Calculated properties

When the gas-phase proton-transfer reaction SiH2(OCH3)2 + H2 → SiH3OCH3 + CH3OH is calculated with ωB97X-D3(BJ), the entropy change of the reaction at 298 K and 1 bar is 44.9 J/(mol K) and the zero-point vibrational energy contribution to the heat of reaction is 15.5 kJ/mol.
When the gas-phase dissociative ionization e⁻ + InMe3(OMe2) → InMe3⁺ + Me2O + 2 e⁻ is calculated with CCSD(T)//ωB97X-D3(BJ) (remark: not checked against measurements), the 0 K thermochemical threshold energy is 8.67 eV.
When a vanadium dopant on an Y site in cubic O3Y2 in Ia-3, No. 206 (charge -1, spin 3/2, on the Y site with 6 O at a mean 2.28 Å, about S6 symmetry, nucleus: Y with 6 O at 2.23 to 2.33 Å, 3.45 Å from the atom with the most spin, mean of 6 alike) is calculated with HSE06 (remark: hardly checked against measurements for such a metal; the isotropic part lacks core polarization), the yttrium-89 principal hyperfine coupling closest to zero is -0.60 MHz, the yttrium-89 principal hyperfine coupling of intermediate magnitude is -0.70 MHz and the largest-magnitude principal value of the ⁸⁹Y hyperfine tensor is -0.92 MHz.
We ran LDA on AlN in the flat-layer P6_3/mmc-type hexagonal structure (planarity imposed), with Ga on 4.17% and Lu on 4.17% of cation sites (unstressed, disorder represented by a single Al44Ga2Lu2N48 quasirandom cell) (remark: not checked against measurements) and found that its E − Ewz is 189.4 meV per formula unit.
We ran HSE06 ΔSCF on r2SCAN+rVV10 geometries on a C atom (in C4H10AlO; bonded to 3 H and C; one of 2 alike) of the adsorbed product of the step O-H* + AlMe2(OiPr) → O-AlMe(OiPr)* + CH4 on amorphous SiO2 with 4.1 OH groups/nm² (areal coverage of 0.69 per square nanometer) (remark: its lab check passed, but had no case like this; one small patch, and a learned potential made the glass; the surface is metastable, as it has a lower form; the product may have lower forms) and found that its C 1s binding energy (referenced to the vacuum level of the adsorbate-free surface, calibrated to one measured line) is 290.12 eV.
We ran PBE0-D4//rev-vdW-DF2 on solid Hf(C9H20N3)2Cl2 (C9H20N3 has SMILES CCN=C([N-]C(C)(C)C)N(C)C) (molecular crystal, space group P21/c, 4 formula units per primitive cell, hypothetical packing copied from the Zr analogue, an ordered model of a disordered crystal) (remark: the same calculation in rev-vdW-DF2 missed its lab check on differences between like compounds) and found that its static energy of sublimation ΔE_sub, phonons and molecular vibrations excluded is 134.4 kJ/mol, its sublimation enthalpy at 298 K, estimated as the static lattice energy magnitude minus 2RT is 129.4 kJ/mol and its change in D4 dispersion energy on sublimation (static, gas minus crystal) is 136.3 kJ/mol.
We ran r2SCAN on polar orthorhombic (Pca21) HfO2 with Sc on 6.25% of the cation sites and H on 3.12% of the anion sites (stress-free, one quasi-random Hf30Sc2O62H2 cell) (remark: not checked against measurements) and found that its lattice parameter a is 5.237 Å, its b-axis lattice parameter is 5.027 Å and its lattice parameter c is 5.063 Å.
When F-43m 3C-SiC with 1.56% Pb occupancy of the C site (7.6×10²⁰ cm⁻³) (without spin-orbit coupling, periodic arrangement of neutral dopant atoms, undoped bulk r2SCAN cell dimensions) is calculated with LAK on r2SCAN geometries (remark: not checked against measurements), the CB velocity ratio (doped/undoped, corrected for zone folding, at the EF expected for 1 e⁻ per dopant) is 1.02, the Bloch spectral weight of the unfolded CB where EF would lie if each dopant donated one electron is 82 %, the Pb character of the conduction band at the Fermi level corresponding to one electron per dopant is 3.7 % and the contribution of the replaced host atom to the conduction band before doping, at the Fermi level for one electron per dopant is 0.4 %.
We ran rev-vdW-DF2 on the reaction Ir(CH2CHCH2)3* → Ir(CH2CHCH2)2(CH2CCH2)* + H* on Ir(111) precovered with 5.6 CO per nm² (1.61 nm² cell) (remark: this method missed its lab check on clean surfaces' barriers; the barrier may be too low, as DFT didn't follow the whole path) and found that its activation energy (Ea) relative to the adsorbed reactant state is 0.63 eV.
We ran r2SCAN on HSE06 geometries on the Mo_{Ti} defect in rutile O2Ti (charge +1, spin 1/2, about Cs symmetry, nucleus: O with 3 Ti at 1.95 Å, 5.44 Å from the atom with the most spin, mean of 2 alike) (remark: its structure isn't quite that of the measured centre; in a test radical the isotropic part was over 25% off the all-electron value) and found that its a_iso(¹⁷O) is -2.19 MHz and its axial component of the ¹⁷O hyperfine tensor, (A∥ − A_iso)/2 is -0.07 MHz.
When the Sn_{P} defect in zinc-blende GaP (charge +1, spin 1, about C3v symmetry, nucleus: Sn with 4 Ga at 2.53 to 2.65 Å, part of the defect and with the most spin) is calculated with r2SCAN on HSE06 geometries (remark: the ground state is unsure; the isotropic part lacks core polarization), the ¹¹⁹Sn isotropic hyperfine parameter is 410 MHz and the A_dip(¹¹⁹Sn) (A∥ = A_iso + 2A_dip) is 148 MHz.
When a Ga atom (neighbours O at 1.90, 1.91, 1.93, 1.94 and 2.04 Å; nearest metal Zn at 3.06 Å) in amorphous In-Ga-Zn oxide (In:Ga:Zn = 2:1:2) (defect-free, quenched sample 7) is calculated with r2SCAN (remark: not checked against measurements; a learned potential made the glass), the initial-state Ga 1s core-level shift (CLS) from the mean Ga binding energy in the defect-free film is -0.35 eV.
We ran TASK on r2SCAN geometries on the F-43m GaAs host with lead incorporated at 3.12% of the gallium lattice positions (6.9×10²⁰ cm⁻³) (without spin-orbit coupling, periodic arrangement of neutral dopant atoms, undoped bulk r2SCAN cell dimensions) (remark: not checked against measurements) and found that its calculated majority-channel Pb s gap-level centroid, E − E_VBM is 1.32 eV, its calculated lower band edge of the majority-spin Pb s defect band within the gap, above EV is 0.98 eV, its calculated upper edge of the majority-spin Pb s in-gap level relative to the VBM is 1.43 eV, its filling of the majority-spin lead s level in the gap is 93 % and its Pb projection of the majority-spin Pb s-like in-gap band is 27 %.
When a metal with a share of the trapped electrons at interstitial H (charge -1; with two electrons trapped on metals) in amorphous In-Ga-Zn-O (In:Ga:Zn = 5:1:6) is calculated with LAK ΔSCF on r2SCAN geometries (remark: not checked against measurements; a learned potential made the glass; without the cell's charged background, about 0.2 eV higher per unit of positive charge; most sites may ionize in a larger cell; some sites aren't minima in HSE06; most sites include a lasting rearrangement of the glass; most sites are probably less stable than at charge +1), the Zn 2p binding energy minus its mean value in the defect-free film (averaged over 12 Zn sites) is -0.19 eV, the Zn 2p BE shift vs. the defect-free film's Zn mean (lowest of 12 Zn sites) is -0.64 eV and the Zn 2p core-level shift (CLS) from the mean Zn 2p BE of the defect-free film, maximum across the 12 sites that are Zn is 0.31 eV.
We ran RPBE on rescaled r2SCAN geometries on an extra He atom in amorphous W2N (in one cell, at the most stable site, with nearby atoms N 2.17, N 2.31, N 2.31, N 2.42, W 2.69, W 2.87, W 2.93, W 2.96, W 3.02, W 3.05, W 3.06, W 3.11 Å away, without zero-point energy) (remark: not checked against measurements; a learned potential made the glass) and found that its solution energy at the most stable site per atom, from He gas is 1.03 eV.
We ran binary-encounter-Bethe (BEB) theory on G0W0 levels//ωB97X-D3(BJ) on gaseous Si(GeH3)(NMe2)3 (name: tris(dimethylamino)(germyl)silane) (remark: not checked against measurements) and found that its ionization rate constant Kiz for Maxwellian electrons at Te = 2 eV is 1.2e-15 m³/s, its ionization rate constant Kiz for Maxwellian electrons at Te = 3 eV is 8.5e-15 m³/s, its ionization rate constant Kiz for Maxwellian electrons at Te = 5 eV is 5e-14 m³/s and its ionization rate constant Kiz for Maxwellian electrons at Te = 10 eV is 2.5e-13 m³/s.
When Zn on Ru's site in amorphous Ru50Ti50 (mean over sites) is calculated with RPBE on r2SCAN geometries (remark: not checked against measurements; a learned potential made the glass; sites were chosen for an easy hop of the host's atom), the vacancy binding energy, Eb, with a neighbouring Ru vacancy (positive if attractive) is -0.13 eV and the barrier to jump into a neighbouring Ru vacancy is 0.36 eV.
We ran r2SCAN on (Al,Sc):HfO2, tetragonal P42/nmc, 3.12% Al plus 3.12% Sc cation-site substitution with compensating vacancies on 1.56% of O sites (unstressed, disorder represented by a single Hf30AlScO63 quasirandom cell) (remark: not checked against measurements; the tetragonal cell is distorted, and is tetragonal only on average) and found that its ⟨ε∞⟩ is 4.62.
When La on Zr's site next to La on Zr's site in ZrSiO4 in I41/amd (charge -1, spin 1/2, about Cs symmetry, nucleus: La with 8 O at 2.29 to 2.53 Å, part of the defect, 2.41 Å from the atom with the most spin) is calculated with DD-PBE0 on HSE06 geometries (remark: the isotropic part lacks core polarization), the A_iso(¹³⁹La) is -45.7 MHz and the b(¹³⁹La) (A∥ = a_iso + 2b) is 52.9 MHz.
When CoFe in Pm-3m (in shear on (110) along [1-11], other stresses relaxed) is calculated with r2SCAN (remark: the same calculation in PBEsol missed its lab check), the ideal shear strength (ISS) taken as the first peak in true stress is 13.5 GPa.
When the Si_{Zr}–F_{i} complex in baddeleyite (O2Zr) (charge -1, C1 symmetry, local vibrational mode: the 4th highest of 4) is calculated with r2SCAN, the fraction of the mode's kinetic energy on one O atom 1.62 Å from the defect Si atom is 0.60, the mode kinetic energy fraction on the defect Si is 0.13, the fraction of the mode's kinetic energy on one O atom 1.59 Å from the defect Si atom is 0.10, the mode kinetic energy fraction on the defect F is 0.10 and the fraction of the mode's kinetic energy on one O atom 1.60 Å from the defect Si atom is 0.05.
When F on C's site next to Ti on Si's site in 4H-SiC in P63mc (4H polytype, charge 0, spin 1/2, on the hexagonal site of Si and the quasi-cubic site of C, about Cs symmetry, nucleus: Si with 4 C at 1.88 to 1.90 Å, 5.21 Å from the atom with the most spin, mean of 2 alike) is calculated with DD-PBE0 on HSE06 geometries (remark: the isotropic part lacks core polarization), the Fermi-contact hyperfine coupling a for silicon-29 is -19.0 MHz and the anisotropic part b of the silicon-29 hyperfine interaction (where A∥ = a + 2b) is -1.43 MHz.
When an ordered substitutional alloy with Zr occupying 1/16 of the Mo sites in Mo in Im-3m, No. 229 (neutral Mo15Zr supercell, space group Pm-3m, uniaxial tension along [100], transverse stresses relaxed) is calculated with r2SCAN, the lateral strain in the [010] direction at 1% elongation is -0.3 %, the lateral strain in the [010] direction at 2.5% elongation is -0.6 %, the lateral strain in the [010] direction at 5% elongation is -1.2 %, the lateral strain in the [010] direction at 7.5% elongation is -1.8 %, the lateral strain in the [010] direction at 10% elongation is -2.5 % and the lateral strain in the [010] direction at 11.2% elongation is -2.8 %.
We ran PBEsol on r2SCAN+rVV10 geometries on a (110) BaTiO3/BaZrO3 perovskite SL (1/1 cation-layer repeat, stress σ = 0, SG P4mm, axes apc ≤ bpc) (remark: not checked against measurements) and found that its average Born effective charge of Ba along the a axis is 2.74 e, its avg. Ba Born effective charge (BEC, bb component) is 2.74 e, its average Born effective charge of Ba along the c axis is 2.82 e, its average Born effective charge of Zr along the a axis is 6.57 e, its avg. Zr Born effective charge (BEC, bb component) is 6.57 e and its average Born effective charge of Zr along the c axis is 6.03 e.
When diffusion of carbon in bulk rhodium is calculated with RPBE+D4 (remark: the same calculation in r2SCAN missed its lab check), the energy of substitutional C relative to the lowest-energy C configuration there is 2.13 eV and the energy of interstitial C above the most favourable C configuration there is 0.00 eV.
We ran r2SCAN on an O atom (bonded to 3 In; to 4 In without the defect; 1.52 Å from the defect) at an O vacancy (charge +2; the missing O was bonded to 4 In; nearest metals In at 2.4 Å, In at 2.4 Å, In at 2.4 Å, In at 2.5 Å and In at 3.1 Å) in amorphous-phase In2O3 (remark: not checked against measurements; a learned potential made the glass; without the cell's charged background, about 0.2 eV higher per unit of positive charge; with the core hole its sign may differ) and found that its initial-state O 1s core-level shift (CLS) from the mean O binding energy in the defect-free film is 0.19 eV and its initial-state contribution to the O 1s binding energy shift, referenced to the same atom with no defect present is 0.57 eV.
When Zn-site B in rhombohedral ZnInGaO₄ in R3m (ordered model, charge +1, no free-carrier scattering, 1e20 defects/cm³) is calculated with PBEsol (partly with r2SCAN force constants) + T-matrix and Boltzmann transport (remark: the same calculation in r2SCAN missed its lab check on dopants that give free carriers; the real, disordered material conducts heat much less well), the average phonon-defect relaxation rate 1/τ at 1.5 THz, mass mismatch only is 0.35 ns⁻¹.
When an O atom (of a hydroxyl; neighbours Ga at 1.86 Å (which has 4 O), Zn at 1.97 Å (4 O); H at 0.986 Å; 0.99 Å from the defect) at interstitial H (charge +1; as a hydroxyl; nearest metals Ga at 2.4 Å, Zn at 2.4 Å, Ga at 2.7 Å, Ga at 2.7 Å and Zn at 2.9 Å) in amorphous Ga-Zn-O with Ga:Zn = 1:1 is calculated with LAK ΔSCF on r2SCAN geometries (remark: a learned potential made the glass; includes a lasting rearrangement of the glass; without the cell's charged background, about 0.2 eV higher per unit of positive charge), the O 1s chemical shift in binding energy, referenced to the average of all O sites in the defect-free film is 1.48 eV.
We ran a mean-field microkinetic model on r2SCAN+rVV10//rev-vdW-DF2 (worse than guessing on published processes) on Ni growth on Ni(111) by thermal ALD, half-cycle A: NiCl2, half-cycle B: CH3OH (doses: 10 Pa for 2 s then 100 Pa for 10 s, with 5 s purges) (remark: this model missed its lab check; growth may be false or begin too cold, as the functionals may put it too far downhill; no growth of Ni, with solid NiCl2 favoured) and found that its net Ni GPC at 100 °C is 0.00 atoms/nm², its net Ni GPC at 200 °C is 0.00 atoms/nm² and its net Ni GPC at 300 °C is 0.00 atoms/nm².
We ran RPBE//r2SCAN+rVV10 on the removal of one surface atom as ZrO2(g) on initially bare ZrN(100) after substitution of 9.5 N/nm² by O (A = 0.84 nm² per surface cell) (remark: not checked against measurements; an upper bound) and found that its E_removal (easiest site found, any ligands from the surface) is 7.09 eV.
When an F atom (bonded to 3 Ta of the surface) of reacted SiF4 (split into F3Si (on Ta) and F (on Ta)) on clean Ta(110) (areal coverage of 0.81 per square nanometer) is calculated with PBEsol ΔSCF on r2SCAN+rVV10 geometries (remark: its lab check passed, but had no case like this; other products may be lower), the EB(F 1s) (EF = 0, calibrated to one experimental line) is 685.45 eV.
When a substrate-free GeO2 film (tetragonal rutile, P42/mnm) with (001) orientation and 10 layers of cations ((2×2) surface cell of 78 Å², 8 H2O adsorbed per side) is calculated with r2SCAN+rVV10 (remark: not checked against measurements), the out-of-plane distance between metal-ion layers 1 and 2, numbered from each free surface and averaged over the two is 1.493 Å, the out-of-plane distance between metal-ion layers 2 and 3, numbered from each free surface and averaged over the two is 1.415 Å, the out-of-plane distance between metal-ion layers 3 and 4, numbered from each free surface and averaged over the two is 1.452 Å, the out-of-plane distance between metal-ion layers 4 and 5, numbered from each free surface and averaged over the two is 1.429 Å and the out-of-plane distance between metal-ion layers 5 and 6, numbered from each free surface and averaged over the two is 1.445 Å.